First-principles data

HSE06 predicts that a neutral Zr vacancy (site 3 of 3) in Zr3Nb3C2N4 (P4mm) (48-atom cell) has a density of states within about 0.4 eV of the Fermi energy of 0.254 states/eV per atom. SCAN+rVV10 predicts that LaAgMo2O8 (I-4) (remark: doubtful: it includes the strain energy of another functional's geometry) has an enthalpy of formation of -2.43 eV per atom. rVV10 gives monoclinic Ta3W3S6SbTe5 (Cm) (pair in the middle configuration) a density of states within about 0.4 eV of the Fermi energy of 0.375 states/eV per atom. HSE06 gives neutral antisite Mo on the Ir sublattice in hexagonal Mo2Ir3Rh3 (P-6m2) (24-atom supercell, referenced to the pure elements) (remark: doubtful: it includes the strain energy of another functional's geometry) a formation energy of 0.12 eV. r2SCAN predicts that the (100) surface of monoclinic Ni8Cu3 (C2/m) (3.8 Å thick layer) has a γ_surf of 2.45 J m⁻². HSE06 gives the (110) surface of orthorhombic SrGaP (Pnma) (7.7 Å thick layer) a calculated bandgap energy of 0.27 eV. HSE06 predicts that a neutral Au monovacancy in orthorhombic La5Ru2Au (Fmmm) (32-atom simulation cell) has a density of states within about 0.4 eV of the Fermi energy of 0.742 states/eV per atom. HSE06 gives a (110) film of Mn2Fe3Co2 (about 11 Å thick (on the ordered crystal's own axes), with Ni for the outermost Co) a density of states within about 0.2 eV of the Fermi energy of 0.279 states/eV per atom, a spin polarization around the Fermi energy of -1.92 % and a maximum site-projected spin moment of 3.769 Bohr magnetons. HSE06 gives a Co-for-Pt substitution in tetragonal SrMgHfPt2 (I-4m2) (1/10 substitution) a substitutional energy of 3.23 eV. BLYP predicts that the (11-20) surface of CrMo2CN2 (P-6m2) (8.5 Å film) has a calculated bandgap energy of 0.00 eV. PBEsol gives the (111) surface of cubic Sc6Sn2O (Fm-3m) (20.5 Å thick layer) a density of states within about 0.2 eV of the Fermi energy of 1.252 states/eV per atom. r2SCAN predicts that the (110) surface of tetragonal ZrRh5In4 (P4/mmm) (9.2 Å thick layer) has an average nearest-neighbor distance of 2.707 Å, a slab thickness between the outermost nuclei of 7.375 Å and a closest atom–atom distance of 2.621 Å. PET-MAD-S 1.6 (machine-learned potential) predicts that trigonal RbK2I3 (P-3m1) has a volume of 46.3 Å^3/atom. LDA gives monoclinic Hf2FeSi2 (C2/m) a density of states within about 0.4 eV of the Fermi energy of 0.575 states/eV per atom. PBEsol gives Y5Cu4Ga (P4/mmm) an enthalpy of formation of -0.31 eV per atom. PBEsol gives neutral antisite Se on the Sb sublattice (site 1 of 2) in orthorhombic Sc5Sb4Se (Immm) (30-atom supercell, referenced to the pure elements) a formation energy of -1.32 eV.